S diffusion via Ge (replacing Si⁰) → Si²⁺ → O in Si(111)/SiO2 interface model C (entry 45, d(Si–Si) = 2.42 Å, ∠Si–O–Si = 139°) by HSE06 → formation energy with respect to the atom in crystalline silicon -2.66 eV, hop reaction energy (EFS − EIS) 2.41 eV, hopping barrier 3.67 eV
As migration along Se–Si⁴⁺–O (Se replacing O) at the Si(111)/SiO2 interface (model D, around site 24, Si–O–Si angles 145° and 134°) by HSE06 (CP2K, on relaxed structures) → formation energy with respect to the atom in crystalline silicon 2.51 eV, hop reaction energy (EFS − EIS) 1.64 eV
atom of sodium migrating along Si(0)–Si(II)–O at the model A (001) Si–SiO2 interface (entry 10, 2.37 Å Si–Si bond, 138° Si–O–Si angle) by HSE06 (VASP, on a learned potential's structure) → formation energy with respect to the atom in crystalline silicon -1.01 eV, hopping barrier 0.346 eV
Pb hopping along Ge(for Si⁰)-Si¹⁺-CH2(for O) at a Si(110)/SiO2 interface, model C (entry 45: Si-Si 2.39 Å, Si-O-Si 141°) at +3.2% strain by HSE06 → formation energy with respect to the atom in crystalline silicon 2.56 eV, hop reaction energy (EFS − EIS) -0.859 eV